Computed values

Task: estimate the DFT-PBE result for calcite-type ScBO3 ((11-20) in-plane biaxial strain of +2%, no out-of-plane cell relaxation) (remark: doubtful).
Answer: effective mass of electrons 1.65 m0

Task: estimate the DFT-r2SCAN result for TiHfBa2O6 (Fm-3m, no. 225).
Answer: effective mass of electrons 0.68 m0